Crystal & Space group & System & experiment & Theory & Result \\
\hline
hexagonal FeF3 & P6/mmm & element: Fe & - & r2SCAN+U+V & average Hubbard interaction ⟨U⟩ by the linear-response (LR) method at the r2SCAN level 5.07 eV; mean extended Hubbard parameter V for metal–ligand pairs (r2SCAN, linear response) 1.37 eV \\
orthorhombic ordered Li3Sb0.4As0.6 & Cmcm & - & - & r2SCANh & computed minimum vertical gap between the valence and conduction bands 1.42 eV; computed energy gap including spin-orbit interaction 1.19 eV; density 2.73 g/cm3; energy above the convex hull of competing phases 11 meV/atom \\
RbSnF3 & P31c & - & - & PBEsol & heat of formation -2.43 eV/atom \\
CrV2O5 & C2/c & - & - & r2SCAN & density 4.83 g/cm3; cohesive energy 5.97 eV/atom; Fermi-level density of states 0.37 per eV per atom \\
stannite Cu2MnSnSe4 & I-42m & - & - & PBE & maximum local magnetic moment 4.04 Bohr magnetons; volume magnetization μ0M 0.00 T; magnitude of the spin polarization at the Fermi level 0.0 %; ferromagnetic stabilization energy relative to the lowest competing magnetic order -8 meV per magnetic atom \\
orthorhombic Fe2GeN3 & C222_1 & - & - & r2SCAN & density 5.59 g/cm3; cohesive energy 4.71 eV/atom \\
tetragonal Cu2Sb & P4/nmm & - & formation enthalpy = -12.6 kJ/mol (γ) & r2SCAN+D4 & heat of formation 0.03 eV/atom \\
rhombohedral SrCaNCl & R-3m & start: r²SCAN & - & GW (G0W0@r2SCAN) & computed electronic band gap 3.66 eV \\
tetragonal K2HgMnCl6 & I4/m & - & - & r2SCAN+U & density 3.44 g/cm3 \\
monoclinic CaScPd6Ge & P2_1/m & - & - & r2SCAN & net spin moment 0.00 μB per atom \\
CdNi3S4 & Pm-3n & - & - & r2SCAN & bulk modulus 113 GPa \\
tetragonal LaPdGe & I4_1md & - & - & r2SCAN & V/N 23.2 Å3/atom \\
cubic LaMgZn2 & Fm-3m & - & - & r2SCAN & density 5.54 g/cm3; energy above the convex hull of competing phases -19 meV/atom; cohesive energy 2.49 eV/atom; Fermi-level density of states 0.39 per eV per atom \\
monoclinic PdSnF8 & C2 & - & - & r2SCAN & net spin moment 0.00 μB per atom \\
Ce2ScB5 & Pmma & - & - & PBE & V/N 12.8 Å3/atom \\
rhombohedral Na4NbS2F3 & R3m & - & - & HSE06+D3 & computed electronic band gap 1.85 eV \\